Cu(100) with one in four surface atoms substituted by Zn
functional: RPBE
remark: the added element's arrangement is assumed
work function Φ: 4.2 eV